{"compound": "Ag1 Au1 Cu4 Y6", "space_group": "I4/mmm, No. 139", "method": "r²SCAN", "atomic volume [A^3/atom]": 21.6}
{"compound": "Bi1 Sb1 Se1 Te2", "space_group": "Cm, No. 8", "system": "ultrathin sheet, 2 layers thick", "method": "vdW-DF", "electron effective mass [m_e]": 0.10}
{"compound": "BaSiSe3", "space_group": "C2/m", "method": "HSEsol", "calculated bandgap energy [eV]": 3.05}
{"compound": "As1 Cd1 P1 Si1", "space_group": "I2_12_12_1, No. 24", "system": "Sn incorporated on the Si sublattice (Sn_Si), substitution level 1/10", "method": "r2SCAN+SOC", "calculated largest gap near E_F [eV]": 1.460, "calculated energy separation between the highest filled and lowest empty states [eV]": 1.460}
{"compound": "Br1 I3 Mg2", "space_group": "Pm, No. 6", "method": "DFT-LDA", "electron effective mass [m_e]": 0.28}
{"compound": "Fe1 La1 Mn1 Si2 (100) surface", "space_group": "I-4m2, No. 119", "system": "5.9 Å thin film", "method": "HSEsol", "density of states within about 0.2 eV of the Fermi energy [states/eV per atom]": 0.399, "spin polarization near the Fermi level [%]": 28.45, "largest local magnetic moment (spin contribution) [μB]": 3.959}
{"compound": "Co3 Ti5", "space_group": "P4/mmm, No. 123", "system": "Ta incorporated on the Ti sublattice (Ta_Ti) (site 1 of 3), substitution level 1/20", "method": "GGA-PBEsol", "density of states within about 0.4 eV of the Fermi energy [states/eV per atom]": 1.009, "spin polarization near the Fermi level [%]": 0.41, "total spin magnetic moment of the cell [μB]": 2.466, "largest local magnetic moment (spin contribution) [μB]": 0.465}
{"compound": "Ca5Au2", "space_group": "C2/c", "system": "(001) surface, 7.6 Å film", "method": "HSE12s", "density of states within about 0.2 eV of the Fermi energy [states/eV per atom]": 0.594}
{"compound": "HfWS4", "space_group": "P21", "system": "(100) surface, 11.3 Å film", "method": "GGA-PBEsol", "surface formation energy [J m⁻²]": 0.64}
{"compound": "Ir1 Sc1 Y1 (10-10) surface", "space_group": "P-62m, No. 189", "system": "6.1 Å thin film", "method": "r2SCAN+SOC", "surface formation energy [J m⁻²]": 1.31}
{"compound": "Cr1 O5 P1", "space_group": "P4/n, No. 85", "system": "ultrathin sheet, 1-layer slab", "method": "rVV10", "net spin moment [μB per atom]": 0.14}
{"compound": "perovskite KVF3", "system": "neutral vanadium vacancy (Vac_V), 40 atoms per supercell", "method": "TM", "remark": "not the ground state", "total spin magnetic moment of the cell [μB]": 19, "largest local magnetic moment (spin contribution) [μB]": 2.518}
{"compound": "Hf1 O4 Zr1 (110) surface", "space_group": "I4_1/amd, No. 141", "system": "5.3 Å thin film", "method": "HSE", "electron affinity χ [eV]": 1.49}
{"compound": "Br4 In1 O1 Ta1", "space_group": "P1, No. 1", "system": "neutral interstitial H atom (H_i), 28 atoms per supercell", "method": "optB88-vdW", "calculated largest gap near E_F [eV]": 0.918, "calculated energy separation between the highest filled and lowest empty states [eV]": 0.000}
{"compound": "VCrCl4I2", "space_group": "C2/m", "method": "HSE", "remark": "not the ground state", "net spin moment [μB per atom]": 0.62}
{"compound": "Ag5 Au4 In1 (100) surface", "space_group": "C2/m, No. 12", "system": "14.5 Å thin film", "method": "HSE", "density of states within about 0.2 eV of the Fermi energy [states/eV per atom]": 0.255}